formula  symmetry  method  result
antimony oxychloride (SbOCl)  Ama2, orthorhombic  r2SCAN+D4  magnetic moment per atom 0.00 μB per atom
ZnGa<sub>2</sub>SiAs<sub>4</sub>  P-42m, tetragonal  r2SCAN+rVV10  average volume per atom 21.9 A^3/atom
Rb2AgInBr6  Fm-3m  r2SCAN+rVV10  density 4.49 g/cm³; formation energy with respect to competing phases 16 meV per atom; E<sub>coh</sub> per atom 2.95 eV atom⁻¹
gallium(III) selenide (Ga<sub>2</sub>Se<sub>3</sub>)  R3m, rhombohedral  r2SCAN+rVV10  computed smallest direct bandgap minus fundamental bandgap of an isolated layer 0.21 eV; ionisation energy of a free-standing layer 5.73 eV; work function difference ΔΦ between the two faces of a free-standing layer 1.27 eV; computed bulk-to-monolayer band-gap widening 0.22 eV; net magnetic moment per unit area of a freestanding monolayer 0 μB per nm²